Computed values

Calculations on PmPd<sub>4</sub>Hg in F-43m with r2SCAN yield a formation energy per atom of -0.67 eV/atom. With r2SCAN, without spin-orbit coupling, averaged at 300 K, over all directions, we obtain for GeMoN<sub>4</sub> in R3m a mean hole effective mass m<sub>h</sub>* of 0.59 m₀. With HSE06, we obtain for V<sub>2</sub>I<sub>5</sub>Br in Pmmn a calculated min. direct gap of 1.17 eV. Calculations on ScCo<sub>2</sub>In in Fm-3m with r2SCAN yield a calculated bandgap energy of 0.00 eV.